Compound, Case, Theory, Bader charge of the reacting Ru atom at the transition state [e], Bader charge of the reacting C atom at the transition state [e], Bader charge of the reacting H atom at the transition state [e]
clean Ru(0001) surface, "reaction Ru(EtCp)2 → C14H17Ru* + H* (by C-H scission; Ru(EtCp)2 = bis(ethylcyclopentadienyl)ruthenium) at a full inhibitor layer of acetic acid (bound by AcOH → C2H3O2* + ½ H2; 7.6 per nm²), less one molecule per cell,, cell footprint 1.57 nm²", r2SCAN+rVV10, 0.09, -0.12, 0.03